DFT results

formula & symmetry & theory & imaginary part of the film's refractive index at 248 nm & n (film, λ = 248 nm) \\
\hline
Pd$_{12}$ZrLa$_3$ & Im$\bar{3}$m & r2SCAN, with independent particles & 2.71 & 2.10 \\